Q: What does r²SCAN give for ZnPtIrO6 (No. 163)?
A: The C11 is 287 GPa, the C12 is 134 GPa, the C13 is 104 GPa, the C33 is 157 GPa, the C44 is 51.3 GPa and the C15 is -24.2 GPa.